* monoclinic Pb3STeSe [C2, No. 5]: PET-MAD-S 1.6 (machine-learned potential) volume per atom 30.5 Å³/atom